First-principles data

With derived from HSE06, and from the study of self-trapping (r2SCAN+rVV10, with the carrier's self-interaction removed), with any spin-orbit correction, we obtain for orthorhombic Zn2TaN3 [No. 26] a calculated band gap (including any spin-orbit correction) minus the self-trapped hole level depth of 1.50 eV.
With derived from HSE06, and from the study of self-trapping (r2SCAN+rVV10, with the carrier's self-interaction removed), with any spin-orbit correction, we obtain for MgAsS3 [C2/m] a calculated band gap (including any spin-orbit correction) minus the self-trapped hole level depth of 2.65 eV.
With derived from HSE06, and from the study of self-trapping (r2SCAN, with the carrier's self-interaction removed), with any spin-orbit correction, we obtain for LuYO2(O2) [Cm] a calculated band gap (including any spin-orbit correction) minus the self-trapped hole level depth of 3.95 eV.
Calculations on trigonal barium zincate (BaZnO2) [No. 152] with derived from HSE06, and from the study of self-trapping (r2SCAN+rVV10, with the carrier's self-interaction removed), with any spin-orbit correction yield a calculated band gap (including any spin-orbit correction) minus the self-trapped hole level depth of 3.19 eV.